S absorbed interstitially beneath the N-terminated (10-11) surface of ε-phase TaN, 1.2 S/nm², most stable site at a depth of 2.15–4.3 Å by rev-vdW-DF2 => wavenumber ν̃ of the lowest of three localised sulfur vibrations in a static lattice 526 cm-1, S vibrational frequency (second highest of three modes, frozen lattice) 541 cm-1, highest of three vibrational eigenfrequencies with only the S atom free to move 572 cm-1
transition state for diffusion of S into the Si-terminated MnP-type RhSi(011) surface, b < a < c, S coverage 1.3 nm⁻², between the lowest-energy site at depth ≤ 2.15 Å and that at 2.15–4.3 Å by rev-vdW-DF2 (remark: a whole plane shifted sideways, so it may depend on the slab's size; rough, as the saddle is mainly a motion of other atoms; the saddle leads to a state with a displaced host atom) => frequency ν of the softer of the two S vibrations perpendicular to the diffusion path, host held fixed 273 cm-1, vibrational wavenumber of S in the frozen host (upper of two modes normal to the path) 388 cm-1